## Li<sub>2</sub>Ge<sub>4</sub>O<sub>9</sub> (Pca2<sub>1</sub>)
HSE06 results
calculated bandgap energy: 4.9 eV

## CsNaTiO<sub>3</sub> (Cmcm)
HSE06 results
calculated bandgap energy: 5.2 eV

## CaBiBr<sub>2</sub> (P-3m1)
HSE06 results
calculated bandgap energy: 0.5 eV

## KNaSO<sub>4</sub> (P3m1)
HSE06 results
calculated bandgap energy: 7.2 eV

## Rb<sub>2</sub>MnCl<sub>4</sub> (I4/mmm)
HSE06 results
calculated bandgap energy: 5.4 eV

## Ca2MnAs2 (Cmc21)
HSE06 results
calculated bandgap energy: 1.8 eV

## anti-Ruddlesden-Popper Sr4Sb2O (I4/mmm)
HSE06 results
calculated bandgap energy: 1.5 eV

## SmSI-type HfNCl
HSE06+D3 results
calculated bandgap energy: 3.2 eV
observed: band gap 3.5 eV (β, indirect, approximate)